Simulation summary

## HgRu(SO4)2 (space group P-1, triclinic)
r2SCAN results
E(VB) − E(VB−1) in the spin channel of the valence-band maximum: 0.04 eV

## V6CS2 (space group C2/m, monoclinic)
r2SCAN results
second-order elastic constant C46: -16.7 GPa